| Crystal | System | Functional | Remark | Mean bond length ⟨r⟩ of the stretching bonds [Å] |
|---|---|---|---|---|
| NH2/H-terminated Si(100)-(2×1) (one of each per dimer, all NH2 on the same side of the dimer row) | band of the Si-H stretch of SiH bonded to three Si (4 modes per cell), 1.2 nm² surface cell | rev-vdW-DF2 | - | 1.511 |
| OH-terminated α-cristobalite SiO2(101) with 4.9 single Si-OH groups per nm² | band of the Si-O stretch of OH bonded to Si (mixed with the motion of the slab's own bonds; bend of OH bonded to Si; 3 modes per cell) at the reacting site after the step Hf-O-H* + HfCl4 → Hf-O-HfCl3* + HCl (earlier: HfCl4 binds at O-H and loses Cl as HCl, then H2O replaces the grafted group's Cl with OH, releasing HCl (three times)), 1.6 nm² surface cell | rev-vdW-DF2 | the product may have lower forms | 1.632 |
| β-Si3N4(0001) covered with NH2 (6.0 nm⁻²) and NH (6.0 nm⁻²) | band of the symmetric N-H stretch of weakly hydrogen-bonded NH2 bonded to Si (one mode per cell) at the reacting site after the step N-H* + HfCp(NMe2)3 → N-Hf(C5H5)(NMe2)2* + HNMe2, 1.5 nm² surface cell | PBEsol | the product may have lower forms | 1.022 |